Calculated properties

Si vacancy near the interface of SiO2 on the polar faces of 4H-SiC (model 4), in 4H-SiC, 1.3 Å from C-face SiO2/4H-SiC(000-1) interface 2, site coordinated by 4 C
functional: TASK
remark: one site in one model; the defect moves or rebonds away from this site; includes a wider rearrangement of the stack; its rebonding leaves an atom further out short of a bond; not converged with the cell's size; the same calculation in HSE06 missed its lab check
disproportionation energy U_eff for 2 D^q → D^(q+1) + D^(q−1), q = +1: 1.34 eV
disproportionation energy U_eff for 2 D^q → D^(q+1) + D^(q−1), q = 0: 0.00 eV